Simulation summary

hexagonal ordered Zr0.5Ti0.5Re2 [No. 186]
functional: revTPSS
remark: doubtful: it includes the strain energy of another functional's geometry
enthalpy of mixing ΔH_mix from the P63/mmc end members ZrRe2 and TiRe2: 4.455 meV atom⁻¹